Crystal & System & Functional & Result \\
\hline
first intermediate in the cleavage of the Si–O bond of the SiO$_{2}$ cluster model Si(OSiH$_{3}$)(OH)$_{2}$-OSiH$_{3}$ by HF$_{2}$⁻ in water & 4 further explicit waters, etchant at 1 mol/L, associative path; at this point: adduct & ωB97M-V/SMD//B3LYP-D4 & Wiberg bond index of the Si–O bond to the leaving group 0.56; IAO-derived charge of the silicon center 1.89 e; net atomic charge of the leaving O from IAO population analysis -1.01 e; Si–F Wiberg index for the newly created bond 0.43 \\
third transition state in the aqueous cleavage of the Si-O bond of SiF$_{3}$-OSi(OH)$_{3}$ (a cluster model of SiO$_{2}$) by water & no further explicit waters, etchant at 1 mol/L, associative path; at this point: Si-O breaks & ωB97M-V/SMD//B3LYP-D4 & Wiberg bond index of the Si–O bond to the leaving group 0.22; IAO-derived charge of the silicon center 2.08 e; net atomic charge of the leaving O from IAO population analysis -0.85 e \\